1. Na4Ce3PuS8 (R-3m, No. 166): r2SCAN formation energy per atom -2.05 eV/atom
2. InSn3 (P-6m2): r2SCAN formation energy per atom 0.19 eV/atom